* carbon (space group Fd-3m), substitutional As impurity next to a substitutional As impurity: r2SCAN binding energy (positive if they attract) (As_C(0) + As_C(+1) → As_C–As_C(+1)) -1.74 eV
* glassy O₇₁.₄₃Nb₂₈.₅₇, H at an interstitial site: HSE06 (remark: this method missed its lab check; a learned potential made the glass; only 2 of 6 sites gave a value) standard deviation over sites of the vertical level above valence band (charge -1 to 0) 1.80 eV
* GeN₃Sr₃ (space group R-3): r²SCAN shifted to the HSE06 gap direct absorption at 589 nm 5.3 per μm, efficiency of an ideal solar cell 0.5 μm thick by direct absorption 18.8 %
* CaSr₂Te₃ (space group P-3m1): HSE06 + spin-orbit coupling undoped carriers of each sign (900 K) 1.6e+14 per cm³
* AuBaGaPdSn (space group P4/nmm): r2SCAN field gradient Vzz (Au) 3.95 ×10²¹ V/m², field gradient's asymmetry (Au) 0.00
* SrWON2 (space group P1), Sr vacancy, site 1a at 0.49 0.53 0.48, in equilibrium with the phases into which the crystal would decompose: r²SCAN with HSE06 band edges formation energy with Fermi level at valence band top (charge +4) 1.27 eV
* CoHfSi (space group Pnma): r²SCAN + spin-orbit coupling magnetic anisotropy constant 0.10 MJ/m³, magnetic anisotropy energy 0.027 meV per magnetic atom
* BaMgP₂Sr (space group Cmc2₁): r²SCAN + spin-orbit coupling undoped conductivity over relaxation time (600 K) 1.3e-05 ×10¹⁸ per Ω m s
* protactinium(V) chloride (space group C2/c), holes in the valence band: HSE06 + spin-orbit coupling highest power factor over relaxation time (300 K) 6.0 ×10¹⁰ W/(m K² s), highest power factor over relaxation time (600 K) 9.5 ×10¹⁰ W/(m K² s), highest power factor over relaxation time (900 K) 12 ×10¹⁰ W/(m K² s)
* F₁₁OV₄ (space group P1): r²SCAN + spin-orbit coupling magnetic anisotropy constant 0.14 MJ/m³, magnetic anisotropy energy 0.045 meV per magnetic atom
* monoclinic Y2O3 (space group C2/m): r2SCAN electron polaron mass 2.8 m_e
* F-43m InP(100) on I-42d MgSiAs2(001), fit 2: r²SCAN+rVV10 (remark: not checked against measurements) valence offset (film less substrate) -0.05 eV